DFT results

When Fe$_8$Ni in C2/m is calculated with DFT-r2SCAN, the shear modulus is 87 GPa and the Young's modulus is 227 GPa.

When CaCN$_2$ in R-3m is calculated with r2SCAN+rVV10, the shear modulus is 16 GPa and the Young's modulus is 45 GPa.

When Pb$_5$Bi$_2$Te$_8$ in P-3m1 is calculated with r2SCAN+rVV10, the shear modulus is 23 GPa and the Young's modulus is 57 GPa.

We ran DFT-r2SCAN on spinel MnCr$_2$S$_4$ in Fd-3m and found that its shear modulus is 37 GPa and its Young's modulus is 97 GPa.

We ran r2SCAN+rVV10 on Ge4Se9 in Pca21 and found that its shear modulus is 10 GPa and its Young's modulus is 24 GPa.

When V$_6$O$_{13}$ in C2/m is calculated with r2SCAN+U, the shear modulus is 74 GPa and the Young's modulus is 194 GPa.

We ran r2SCAN+rVV10 on LaGaTe2 in R-3m and found that its shear modulus is 20 GPa and its Young's modulus is 50 GPa.

We ran DFT-PBEsol on Rh$_7$Ir$_3$ in C2/m and found that its shear modulus is 195 GPa and its Young's modulus is 487 GPa.